Calculated properties

Task: estimate the LDA result for ferroelectric orthorhombic (Pca2_1) HfO$_{2}$ with 3.12% uncompensated oxygen vacancies (per O site) ((001) film at +2% biaxial strain, Hf32O62 cell, uniform polarization reversal with oxygen crossing the cation planes, through Pbcm) (remark: not checked against measurements).
Answer: polarisation switching barrier 122.9 meV per formula unit, end-point energy difference of the switching path (final minus initial) at fixed dopant arrangement 0.0 meV per formula unit and switched charge density along c divided by two (P$_{s}$) 66.4 μC/cm²